Simulation summary

AgCu5 in P4/mmm, -0.75% uniaxial strain along [110] by r2SCAN+SOC -> mean atomic volume 12.4 Å^3/atom
Hf5BN4 in I4/m, at 3 GPa by GGA-PBEsol -> lowest zone-center optical phonon frequency (negative if imaginary) 130.7 1/cm
cubic Nb₆IrAl in Pm-3, No. 200 by HSE06 -> ν_VRH 0.292, longitudinal sound velocity v_l (polycrystalline) 6.025 km/s, transverse acoustic velocity v_T in polycrystalline form 3.268 km/s, Θ_D (elastic) 422.4 K
trigonal HfPt₃S₈ in P-3m1, No. 164 by MACE-MPA-0+D3(BJ) (machine-learned potential) (remark: without LO-TO splitting) -> highest Γ-point phonon frequency 334 1/cm
tetragonal ZnPdAu₆ in I4/mmm, No. 139 by GGA-PBEsol -> calculated band gap 0.00 eV
trigonal Ta₂Nb₃WC₆ in P3m1, No. 156 by HSEsol -> calculated band gap 0.00 eV
cubic W₂ZnO₄ in Fd-3m, No. 227, -1.5% biaxial strain in the (111) plane by PET-MAD-S 1.6 (machine-learned potential) (remark: without LO-TO splitting) -> highest Γ-point phonon frequency 716 1/cm
tetragonal potassium tellurate in I4/mmm, No. 139 by HSE06 (remark: doubtful: two programs disagree under PBEsol) -> calculated band gap 3.05 eV